DFT results

Formula; Space group; Method; Average volume per atom [Å^3/atom]
triclinic As2 Mg2 P1 Sb1 Si2; P1, #1; SevenNet-0 (machine-learned potential); 25